DFT results

- yttrium silver fluoride (YAgF4) (P4/mmm, No. 123): r2SCAN median optical transition energy E_med 12.14 eV
- scandium rubidium oxide (ScRbO2) (R-3m, No. 166): PBEsol median optical transition energy E_med 8.208 eV
- disodium peroxide (NaO) (P4_2/mnm, No. 136): mTASK median optical transition energy E_med 13.24 eV
- SrMg2Sb2 (I4/mmm), on the lattice of SrMg2Bi2: HSE06+BSE median optical transition energy E_med 3.002 eV
- gallium bismuth telluride (GaBiTe2) (R-3m, No. 166): r2SCAN median optical transition energy E_med 1.363 eV
- alpha-sodium aluminum dioxide: r2SCAN median optical transition energy E_med 13.29 eV
- rubidium gold oxide (RbAuO2) (C2/m, No. 12), fixed KAuO2 cell: r2SCAN median optical transition energy E_med 6.718 eV
- cesium potassium magnesium selenide (CsKMgSe2) (I-4m2, No. 119): HSE06+BSE median optical transition energy E_med 4.644 eV
- CaHfIrAl intermetallic (F-43m, No. 216): BEEF-vdW median optical transition energy E_med 2.429 eV, VRH Poisson's ratio 0.311, vL (polycrystal) 4.376 km/s, aggregate shear-wave velocity VS 2.294 km/s, θD from elastic constants 290.4 K
- Ge6SiO8 (F-43m): LAK median optical transition energy E_med 6.882 eV
- rubidium lithium iridium oxide (Rb2LiIrO6) (Fm-3m, No. 225): r2SCAN median optical transition energy E_med 1.877 eV
- alpha-silver gallate (R-3m, No. 166): PBEsol median optical transition energy E_med 4.863 eV
- bismuth copper oxide (BiCuO2) (P6_3/mmc, No. 194): CAM-B3LYP median optical transition energy E_med 10.29 eV
- KInF2Cl2 (P4/mmm, No. 123): HSE06+BSE median optical transition energy E_med 8.502 eV
- calcium silver selenide (CaAg2Se2) (I4/mmm, No. 139), fixed SrAg2Se2 cell: PBEsol median optical transition energy E_med 2.746 eV
- RbCsO (F-43m): HSE06+BSE median optical transition energy E_med 5.641 eV
- dilithium peroxide (LiO) (P4_2/mnm, No. 136): r2SCAN median optical transition energy E_med 9.804 eV
- lithium strontium arsenide (LiSrAs) (P6_3/mmc, No. 194): HSE06+BSE median optical transition energy E_med 3.427 eV
- caesium iodate (CsIO3) (Pmn2_1, No. 31): HLE17 median optical transition energy E_med 7.727 eV
- lithium metaniobate (LiNbO3) (P4mm, No. 99): PBEsol median optical transition energy E_med 6.031 eV
- 2H-YCuO2: HSE06 median optical transition energy E_med 9.008 eV
- SrMgAlNbO6 (F-43m, No. 216): GW (G₀W₀@HSE06) median optical transition energy E_med 10.34 eV
- lithium strontium lead antimonide (Li2SrPbSb2) (P-3m1, No. 164): HSE06+BSE median optical transition energy E_med 2.043 eV
- sodium gold fluoride (NaAuF2) (P6_3/mmc, No. 194), fixed NaAgF2 cell: TASK median optical transition energy E_med 7.631 eV